First-principles data

Within vdW-DF2, V6Cu3Ag (space group Amm2, no. 38) (+1% biaxial strain in the (100) plane) is found to have a DOS near E_F (about ±0.2 eV) of 0.836 states/eV per atom. Within DFT (PBEsol), SrCr7O12 (space group Im-3, no. 204) is found to have a DOS near E_F (about ±0.4 eV) of 0.465 states/eV per atom, a spin polarisation near the Fermi level of 99.89 % and a maximum local spin moment of 2.990 μB. Within EAM (force field), Ag8Cu (space group P-3m1, no. 164) is found to have a frequency of the lowest Γ-point optical mode (negative values denote imaginary frequencies) of 24.91 cm⁻¹. Within optB88-vdW, LaYRh2In4 (space group C2/m) (at 3 GPa) is found to have a DOS near E_F (about ±0.4 eV) of 0.508 states/eV per atom. Within revTPSS, NbAu6Ag (space group C2/m, no. 12) (-3.6% uniaxial strain along [001]) is found to have a DOS near E_F (about ±0.2 eV) of 0.459 states/eV per atom. Within SevenNet-l3i5 (machine-learned potential), Ba2LaTaO6 (space group R-3, no. 148) (-1% biaxial strain in the (11-20) plane) (remark: doubtful: the cells may differ in a second way, such as a distortion that only some of them made, so their differences needn't come from the stated change) is found to have a strain energy of 1.246 meV per atom and an average in-plane stress (tensile positive) of -1.707 GPa. Y2CS (space group R-3m, no. 166) was studied in LAK (remark: doubtful: it includes the strain energy of another functional's geometry), where its formation enthalpy equals -1.52 eV atom⁻¹. Within PET-OMat-S (machine-learned potential), Cu3Pd3C2 (space group R32, no. 155) is found to have an elastic stiffness constant C44 of 61.73 GPa, a Poisson's ratio (Voigt–Reuss–Hill average) of 0.312, a polycrystalline longitudinal sound velocity of 4.316 km/s, a shear sound speed (polycrystalline) of 2.258 km/s and a Debye temperature (elastic) of 323.1 K.